Calculated properties

With ωB97M-V/SMD//B3LYP-D4 with no outer waters, we obtain for aqueous [Ga(NH2OH)2(H2O)4]³⁺ (octahedral, singlet, ligand bound by 2 O on N, protonated at amine N ×2; ligand, in any protonation state: hydroxylamine) a Wiberg bond order from Ga to the ligand's O on N of 0.52, a smallest Wiberg bond order among the Ga–OH2 bonds of 0.36 and a highest Wiberg bond index (WBI) between Ga and a coordinated water molecule of 0.38.
With r2SCAN, we obtain for a Zn atom (bonded to 5 O; to 4 O without the defect; 3.96 Å from the defect) at an O vacancy holding one H (charge +1; as H on metal; the missing O was bonded to 1 In, 1 Ga and 1 Zn; nearest metals Ga at 1.9 Å, Zn at 2.3 Å, In at 2.6 Å, Zn at 3.0 Å and In at 3.5 Å) in amorphous multicomponent oxide with In, Ga and Zn cations in a mole ratio of 4:2:3 (remark: not checked against measurements; a learned potential made the glass; without the cell's charged background, about 0.2 eV higher per unit of positive charge; with the core hole its sign may differ) a Zn 1s binding energy shift in the initial-state approximation, relative to the Zn mean in the pristine film of -0.22 eV and a Zn 1s binding energy shift in the initial-state approximation, relative to the same atom without the defect of 0.03 eV.
Calculations on the reaction Ru(EtCp)2 → C14H17Ru* + H* (by C-H scission, on the surface's metal atoms; Ru(EtCp)2 = bis(ethylcyclopentadienyl)ruthenium) at a full inhibitor layer of pivalic acid (bound by tBuCOOH → C5H9O2* + ½ H2; 3.9 per nm²) on bare TiN(100) (1.78 nm² cell, gas at 10 Pa) with transition-state theory on r2SCAN+rVV10 (remark: not checked against measurements; from a constrained structure, not a true saddle; its electronic state is in doubt; the reference layer relaxed to a lower form; with estimated vibrations) yield an Arrhenius activation energy of the surface reaction starting from the adsorbed state at 250 °C of 2.90 eV, a lg(A/s⁻¹) for the forward reaction of the adsorbed reactant, T = 250 °C of 13.5 and a lg(k/s⁻¹) for the reaction starting from the adsorbed state, 250 °C of -14.4.
With LAK on r2SCAN geometries, we obtain for a Zn atom (bonded to 5 O at 1.95 to 2.18 Å) in amorphous InGaZnO4 (defect-free, quenched sample 4) (remark: such values missed their lab check; a learned potential made the glass) a zinc-67 quadrupolar coupling C_Q of -16.4 MHz.
With CCSD(T)//ωB97X-D3(BJ), we obtain for dissociative ionization of gaseous MnCl by electron impact to form Mn⁺ + Cl + 2 e⁻ (remark: not checked against measurements) a reaction threshold energy from thermochemistry at 0 K of 10.87 eV.
Calculations on the Re_Mo defect in freestanding single-layer 2H-MoS2 at +2% biaxial strain with r2SCAN+rVV10 (remark: depends on the cell's size; a lower bound, as the guest's own compounds aren't counted; not checked against measurements) yield a formation energy of the neutral defect (Mo-rich, Re from hcp Re) of 1.79 eV and a formation energy of the neutral defect (S-rich, Re from hcp Re) of -0.95 eV.
With optB88-vdW//r2SCAN+rVV10, we obtain for the reaction RuO4 → RuO3* + O* on bare W(110) (1.13 nm² cell) (remark: not checked against measurements; other bonds change too) a reaction energy with the products still adsorbed, referenced to the separated reactants of -9.55 eV.
With r2SCAN+rVV10, we obtain for the reaction O-H* + Si(OH)(OtBu)3 → O-Si(OtBu)3* + H2O (Si(OH)(OtBu)3 = tris(tert-butoxy)(hydroxy)silane) on amorphous SiO2 with 4.1 OH/nm² (in-plane cell area 1.45 nm²) (remark: one patch of a glass that a learned potential made; the slab has a lower form) a newly formed Si-O bond length in the product of 1.63 Å.
With r2SCAN on HSE06 geometries, we obtain for an iron-on-aluminum substitution (FeAl) in α-Al2O3 (charge +1, spin 1, about C1 symmetry, nucleus: Al with 6 O at 1.84 to 1.99 Å, 2.81 Å from the atom with the most spin) (remark: the isotropic part lacks core polarization) a ²⁷Al Fermi contact coupling A_iso of 5.70 MHz and an axial part b of the aluminum-27 hyperfine interaction (A∥ = A_iso + 2b) of 1.14 MHz.
With r2SCAN+rVV10, we obtain for AlMe2Cl adsorbed on amorphous Si3N4 with 4.3 F and 4.3 NH per nm² (undissociated, 0.86 molecules/nm²) (remark: one small patch, and a learned potential made the glass; the surface is metastable, as it has a lower form) a q_ads (Bader, net) of 0.03 e and a ΔE_vac on adsorption of 0.94 eV.
With PBEsol ΔSCF on r2SCAN+rVV10 geometries, we obtain for a surface O atom (bonded to H and 2 Hf, and to Hf of the adsorbate; 0.1 Å above the adsorbate-free surface's top heavy atom) beside the adsorbed product of the step O-H* + Hf(NMe2)4 → O-Hf(NMe2)3* + HNMe2 on hydroxylated m-HfO2(001) at a bridging OH coverage of 7.6 nm⁻² (θ = 0.95 nm⁻²) (remark: its lab check passed, but had no case like this; the product may have lower forms) a binding energy E_b of the oxygen 1s level with respect to the vacuum level of the surface without adsorbates (calibrated to one measured line) of 537.13 eV and an O 1s relative binding energy (substrate line set to zero) of 1.73 eV.
With r2SCAN ΔSCF on r2SCAN+rVV10 geometries, we obtain for an O atom (bonded to H and C, and to Cu of the surface) of intact adsorbed EtOH on clean Cu(100) surface (θ = 0.99 nm⁻²) (remark: not checked against measurements) a core-level O 1s binding-energy shift (relative to O bonded to H and C in gaseous EtOH, after adding the adsorbate-free surface's work function) of -1.17 eV, an initial-state part of the O 1s shift (relative to O bonded to H and C in gaseous EtOH, after adding the adsorbate-free surface's work function) of 1.95 eV and a final-state (screening) part of the O 1s shift (relative to O bonded to H and C in gaseous EtOH, after adding the adsorbate-free surface's work function) of -3.12 eV.
With harmonic transition-state theory on RPBE//rev-vdW-DF2, we obtain for the reaction RuCl(CO)3* → Ru(CO)3* + Cl* on Ru(0001) a log10 k_fwd (s⁻¹) at 200 °C of 12.0, a log10 k_fwd (s⁻¹) at 300 °C of 12.1, a log10 k_fwd (s⁻¹) at 400 °C of 12.1 and a log10 k_b (s⁻¹ per site, unit coverages) at 300 °C of 10.3.
Calculations on single Sn atom on freestanding monolayer 1H-MoSe2 with one Mo and three adjacent Se atoms removed from the upper face (deposited from above, final relaxed position) with r2SCAN+rVV10 (remark: this method missed its lab check) yield an out-of-plane position relative to the sheet center plane of 2.12 Å.
Calculations on Me-amd transfer from adsorbed Al(N(CH3)2)2(Me-amd) to the Al/Co-terminated CoAl(110) surface (leaving adsorbed Al(N(CH3)2)2) (Me-amd: N,N'-dimethylacetamidinate) with harmonic transition-state theory on RPBE//rev-vdW-DF2 (remark: the program warned about an electronic state; the reactant is unbound in this method, so this means little) yield a log10 k_fwd (s⁻¹) at 200 °C of 9.0, a log10 k_fwd (s⁻¹) at 300 °C of 9.6 and a log10 k_fwd (s⁻¹) at 400 °C of 10.1.
Calculations on substitutional oxygen (OSi) in Si (charge -1, C2v symmetry, local vibrational mode: the highest of 2, an asymmetric Si-O-Si stretch) with HSE06 at r2SCAN's lattice yield a vibrational wavenumber in the harmonic approximation using a cell with 64 sites and a single k point of 891 1/cm.